DFT results

| formula | space group | functional | ΔH$_f$ [eV/atom] |
|---|---|---|---|
| Zr$_3$Cu$_3$SiGe$_2$ | No. 189 | LDA | -0.6 |
| VPtGe | No. 11 | HSE06 | -0.6 |
| BaSrAg$_2$Ga$_6$ | No. 38 | PBEsol | -0.4 |
| TaGe | No. 109 | r2SCAN | 0.0 |